| Crystal | Symmetry | Case | Functional | Remark | Electron affinity [eV] | experimental value |
|---|---|---|---|---|---|---|
| Ga$_{3}$In$_{5}$Te$_{2}$Se$_{6}$ | Cm | two-dimensional crystal, thickness of 2 layers | HSE06+D3 | doubtful | 4.04 | - |
| Cs2TeCl4Br2 | I4/mmm | (100) surface, 3.8 Å film | hybrid DFT (HSE06) | - | 3.19 | - |
| cesium tetrabromogallate(001) | Pnma | 10.0 Å thick | TASK | - | 2.47 | - |
| Hf$_{3}$Ca$_{2}$O$_{8}$(100) | C2/m | 10.5 Å thick | DFT (r2SCAN) | doubtful: two programs disagree under PBEsol | 0.40 | - |
| Ca$_{2}$BaBr$_{6}$(11$\bar{2}$0) | P$\bar{3}$1m | 7.4 Å thick | DFT (r2SCAN) | - | 2.02 | - |
| CsKCd2Sb2 | P-3m1 | (11-20) surface, 7.2 Å film | TASK | - | 2.19 | - |
| Al$_{2}$PAs(11$\bar{2}$0) | R$\bar{3}$m | 7.2 Å thick | SCAN+rVV10 | - | 4.84 | - |
| theta-aluminium oxide(100) | - | 17.2 Å thick | HSE06@PBE | - | 1.92 | Al2O3 (phase not stated): electron affinity = 1.35 eV |
| HgZn2SSe2 | Cm | (010) surface, 4.0 Å film | SCAN+rVV10 | - | 3.76 | - |
| SiGe(100) | Pmma | 7.8 Å thick hydrogen-passivated film | vdW-DF-cx | - | 3.42 | - |
| alpha-cristobalite silicon dioxide(001) | - | 8.8 Å thick | optB88-vdW | - | 4.16 | SiO2 (amorphous): electron affinity = 0.9 eV (298 K) |
| germanium oxide | - | film, in (001) orientation,, ~10 Å thick, outermost O replaced by S | DFT (r2SCAN) | - | 4.82 | - |
| copper indium telluride(100) | Pmn2$_{1}$ | 4.4 Å thick | hybrid DFT (HSE06) | - | 3.78 | - |
| PbAl2ZrO6 | P-3m1 | (11-20) surface, 6.9 Å film | DFT (r2SCAN) | - | 2.91 | - |
| NbSe$_{2}$Br$_{2}$ | C2/m | two-dimensional crystal, thickness of 2 layers | HSE06+D3 | - | 3.80 | - |
| zinc telluride(010) | Pmmn | 13.2 Å thick | HSEsol | - | 3.34 | ZnTe (F-43m): electron affinity = 3.5 eV (300 K) |
| ZnHgMgS$_{3}$(010) | Imm2 | 8.0 Å thick | DFT (r2SCAN) | - | 4.09 | - |
| Al$_{2}$Ge$_{2}$O$_{7}$(010) | P2$_{1}$/c | 14.4 Å thick | TASK | - | 3.08 | - |
| HgCd$_{4}$S$_{4}$Te(010) | Cm | 8.4 Å thick | DFT-PBEsol | - | 4.29 | - |
| NaAcTe2 | - | (11-20) film, about 9 Å thick ({110} on the underlying cubic axes) | DFT (r2SCAN) | - | 2.61 | - |
| TlNa$_{2}$PO$_{4}$(100) | I$\bar{4}$2m | 8.4 Å thick | DFT (r2SCAN) | - | 3.35 | - |
| Sr$_{3}$BaSb$_{2}$O(100) | I4mm | 5.0 Å thick | HISS | - | 1.46 | - |
| Sn$_{3}$CdTe$_{4}$(110) | P4/mmm | 6.2 Å thick | DFT (r2SCAN) | - | 4.13 | - |
| GeSi$_{2}$(110) | I4$_{1}$/amd | 8.3 Å thick hydrogen-passivated film | HISS | - | 3.24 | - |
| Ga$_{2}$In$_{2}$As$_{3}$Sb(010) | Cm | 8.4 Å thick | HSEsol | - | 3.79 | - |
| Pd$_{2}$TeSe$_{6}$(11$\bar{2}$0) | P$\bar{3}$1m | 6.7 Å thick | HSE12s | - | 4.71 | - |
| SrO3 | Aea2 | (100) surface, 17.6 Å film | DFT (LDA) | - | 2.09 | - |
| Mo$_{2}$WS$_{5}$Te | - | neutral V$_\text{S}$ (site 2 of 5) in a sheet, supercell size: 27 atoms | hybrid DFT (HSE06) | doubtful | 3.84 | - |
| CdMgTe$_{2}$(110) | Pmc2$_{1}$ | 15.8 Å thick | r2SCAN+D4 | - | 3.56 | - |
| MnKSbI$_{6}$(11$\bar{2}$0) | P312 | 11.3 Å thick | DFT (r2SCAN) | - | 4.09 | - |
| Hg$_{2}$SSe(110) | I$\bar{4}$2d | 12.7 Å thick | HISS | - | 4.84 | - |
| AlIn$_{4}$PSb$_{4}$(010) | Imm2 | 11.2 Å thick | DFT-PBEsol | - | 4.12 | - |